Calculated properties

| Formula | Case | Theory | Remark | Mo 3d5/2 core-level binding energy relative to E_F (calibrated against one experimental peak) [eV] | Mo 3d5/2 relative binding energy (substrate line set to zero) [eV] |
|---|---|---|---|---|---|
| uncovered (110) face of molybdenum | surface Mo atom (bonded to H and 10 Mo, and to Si of the adsorbate; level with the adsorbate-free surface's top heavy atom; one of 2 alike) beside reacted SiH2 (split into SiH (on Mo) and H (on Mo)), areal coverage of 0.89 per square nanometer | RPBE ΔSCF on r²SCAN+rVV10 geometries | its lab check passed, but had no case like this; other products may be lower | 227.71 | -0.18 |